DFT results

With rev-vdW-DF2, we obtain for Ru(cyclo[CCHCHCHCHCH])(chd) adsorbed on Ru(0001) precovered with 1.3 C6H6 per nm² (1.59 nm² cell, chd: 1,3-cyclohexadiene) (remark: this method missed its lab check on clean surfaces) a formation energy E_f with respect to solid ruthenium and gaseous CH4 and H2 of 10.71 eV and an E_ads − E_ads(clean surface), positive if weaker of 0.57 eV.

Calculations on oxygen vacancy (V_O) in the vicinity of the Si4O5N2/Si(001) interface (1.3 Å into the amorphous Si4O5N2 from interface 2, at a site bonded to 2 Si, Fermi level at the VBM of Si, against O2 molecules) with HISS (remark: one site in one model; not checked against measurements) yield a formation energy for a defect charge of +2 of 6.72 eV, a formation energy for a defect charge of +1 of 6.84 eV and a formation energy for a defect charge of 0 of 5.27 eV.

With r2SCAN+rVV10//rev-vdW-DF2, we obtain for SiF2N(CH3)2* on Si-terminated C54-TiSi2(111) (remark: the same calculation in rev-vdW-DF2 missed its lab check) a formation energy with respect to gaseous CH4, NH3, SiH4, HF and H2 of -2.30 eV.

With DFT (r2SCAN), we obtain for the N_O defect in amorphous In2O3 (at an O site originally bonded to In at 2.17 Å, In at 2.18 Å, In at 2.29 Å, In at 2.37 Å, Fermi level at the conduction band minimum, against ½N2 and ½O2) (remark: a learned potential made the glass; not checked against measurements, and a related check on crystals missed; one site in one model) an energy of formation for charge state +1 of 4.40 eV.

With optB88-vdW//rev-vdW-DF2, we obtain for SiClN(CH3)2 on (010)-oriented NiSi with a mixed Ni/Si terminating layer (crystal axes chosen so that b < a < c) (remark: the same calculation in rev-vdW-DF2 missed its lab check) a formation energy with respect to gaseous CH4, NH3, SiH4, HCl and H2 of -1.32 eV.

With optB88-vdW//rev-vdW-DF2, we obtain for Al(acac) adsorbed on Al-terminated θ-CuAl2(001) (acac: acetylacetonate) (remark: the same calculation in rev-vdW-DF2 missed its lab check; the surface itself rearranges) a formation energy relative to Al(s), CH4(g), H2O(g) and H2(g) of 2.53 eV.

Calculations on the H interstitial near the SiO2/4H-SiC(1-100) interface (0.9 Å into the amorphous SiO2 from interface 1, bonded to 1 O at charge +1, bonded to 1 O at charge -1, Fermi level at the VBM of 4H-SiC, against H2 molecules) with DFT (r2SCAN) (remark: one site in one model; not checked against measurements) yield a formation energy for a defect charge of +1 of -0.82 eV.

Calculations on interstitial O in amorphous In-Zn oxide (In:Zn = 1:1) (at a site where it rests at charge 0 as a peroxide ion, with O bonded to Zn at 2.01 Å, Zn at 2.09 Å, In at 2.22 Å, and O bonded to In at 2.15 Å, In at 2.46 Å, Fermi level at the conduction band minimum, against ½O2) with hybrid DFT (HSE06) (remark: a learned potential made the glass; not checked against measurements, and a related check on crystals missed; one site in one model) yield an energy of formation for charge state 0 of 0.83 eV and an energy of formation for charge state -2 of -0.75 eV.

With optB88-vdW//rev-vdW-DF2, we obtain for Ir(C2H4)Cp adsorbed on Al/Ir-terminated IrAl(110) (remark: the same calculation in rev-vdW-DF2 missed its lab check) a formation energy E_f with respect to solid iridium and gaseous CH4 and H2 of 6.88 eV.

With RPBE//rev-vdW-DF2, we obtain for Ni(PF3)3(ads) on NiSi2(111) with Si termination (remark: the same calculation in rev-vdW-DF2 missed its lab check) a formation energy relative to Ni(s), HF(g), PH3(g) and H2(g) of -3.79 eV.

Calculations on Co(CH3C(O)CHC(CH2)O)(acac)2 adsorbed on Al/Co-terminated CoAl(110) (acac: acetylacetonate) with optB88-vdW//rev-vdW-DF2 (remark: the same calculation in rev-vdW-DF2 missed its lab check; close to its periodic image, so may depend on the cell's size) yield a formation energy relative to Co(s), CH4(g), H2O(g) and H2(g) of 12.67 eV.

Calculations on CH3C(CH)O(ads) on CoSi2(111) with Si termination with RPBE//rev-vdW-DF2 (remark: the same calculation in rev-vdW-DF2 missed its lab check) yield a formation energy E_f with respect to gaseous CH4, H2O and H2 of 3.33 eV.

Calculations on HCO adsorbed on Ir(211) with optB88-vdW//rev-vdW-DF2 (remark: the same calculation in rev-vdW-DF2 missed its lab check) yield a formation energy E_f with respect to gaseous CH4, H2O and H2 of 0.60 eV.

Calculations on AlClF(ads) on Al3Ta(110) with Al termination with optB88-vdW//rev-vdW-DF2 (remark: the same calculation in rev-vdW-DF2 missed its lab check) yield a formation energy relative to Al(s), HCl(g), HF(g) and H2(g) of -3.66 eV.

Calculations on adsorbed CCHCHC on Rh(211) with rev-vdW-DF2 (remark: this method missed its lab check) yield a formation energy referenced to gas-phase CH4 and H2 of 3.69 eV.

Calculations on oxygen interstitial (O_i) in a-In-Ga-Zn-O with In:Ga:Zn = 3:1:1 (at a site where it rests at charge 0 as a peroxide ion, with O bonded to Ga at 1.97 Å, In at 2.19 Å, and O bonded to Zn at 2.01 Å, In at 2.20 Å, Fermi level at the conduction band minimum, against ½O2) with DFT (r2SCAN) (remark: a learned potential made the glass; not checked against measurements, and a related check on crystals missed; one site in one model) yield an energy of formation for charge state 0 of 0.77 eV and an energy of formation for charge state -2 of 0.10 eV.

Calculations on adsorbed BCl2 on W(110) with optB88-vdW//rev-vdW-DF2 (remark: the same calculation in rev-vdW-DF2 missed its lab check; some starts fell apart, so it may be short-lived) yield a formation energy E_f with respect to gaseous HCl, BH3 and H2 of -3.31 eV.

With HSE06 (relaxed in HSE06), we obtain for an O vacancy occupied by a single H atom in amorphous In-Ga-Zn-O (In:Ga:Zn = 2:1:1) (mean over sites, Fermi level at the conduction band minimum, against ½O2 and ½H2) (remark: a learned potential made the glass; not checked against measurements; some of its traps are shallow in r2SCAN, and may ionise in a larger cell) an energy of formation for charge state -1 of 4.75 eV.

With optB88-vdW//rev-vdW-DF2, we obtain for adsorbed CHCHC(O)CHCHC on Mo(110) (remark: the same calculation in rev-vdW-DF2 missed its lab check) a formation energy E_f with respect to gaseous CH4, H2O and H2 of 3.84 eV.

Calculations on CH2N(CH2)CHC(CH2)O adsorbed on Cu(111) with RPBE//rev-vdW-DF2 (remark: the same calculation in rev-vdW-DF2 missed its lab check) yield a formation energy ΔE_f with respect to gaseous CH4, H2O, NH3 and H2 of 9.69 eV.

With r2SCAN+rVV10//rev-vdW-DF2, we obtain for SiIOCH3 adsorbed on Si-terminated TaSi2(10-12) (remark: the same calculation in rev-vdW-DF2 missed its lab check; a pose with a barely broken bond is lower; some starts fell apart, so it may be short-lived) a formation energy with respect to gaseous CH4, H2O, SiH4, HI and H2 of -1.28 eV.

With DFT (r2SCAN), we obtain for Cl-doped amorphous In-Ga-O (one Cl_O, In:Ga = 1:2) (at an O site originally bonded to Ga at 1.82 Å, In at 2.10 Å, In at 2.21 Å, Fermi level at the conduction band minimum, against ½Cl2 and ½O2) (remark: a learned potential made the glass; not checked against measurements; one site in one model) an energy of formation for charge state +1 of 1.17 eV.

Calculations on SiF3* on Si-terminated tetragonal MoSi2(112) precovered with 7.3 Si*/nm² (1.24 nm² cell) with RPBE//rev-vdW-DF2 (remark: the same calculation in rev-vdW-DF2 missed its lab check on clean surfaces; the surface itself rearranges; the layer rearranges into a lower form than its reference; the search may have missed a lower arrangement of the layer) yield a formation energy E_f with respect to gaseous HF, SiH4 and H2 of -3.74 eV and an E_ads − E_ads(clean surface), positive if weaker of 0.21 eV.

Calculations on an O vacancy near the interface of amorphous Al2O3 on β-Ga2O3(-201) (1.9 Å into the amorphous Al2O3 from interface 2, at a site bonded to 3 Al, Fermi level at the VBM of β-Ga2O3, against O2 molecules) with DFT (r2SCAN) (remark: one site in one model; a lower structure may be missing; not checked against measurements) yield a formation energy for a defect charge of +2 of -0.51 eV.